r2SCAN+rVV10 run on RbAg₂TaCl₈ (space group P-1, No. 2) finished: nearest neighbours (Ta–Cl) = 2.35 Å, nearest neighbours (Ag–Cl) = 2.52 Å, nearest neighbours (Rb–Cl) = 3.23 Å
r2SCAN+rVV10 run on K₃PbPu₃S₈ (space group R-3m, No. 166) finished: nearest neighbours (Pu–S) = 2.72 Å, nearest neighbours (Pb–S) = 2.93 Å, nearest neighbours (K–S) = 3.18 Å